First-principles data

formula; theory; remark; shortest interfacial P–Mo bond, adsorbate P to surface Mo [Å]; F-P bond length of the adsorbed species [Å]
Mo2N(001) slab (β phase, Mo/N termination) with PF adsorbed; rev-vdW-DF2; some starts fell apart, so it may be short-lived; 2.48; 1.64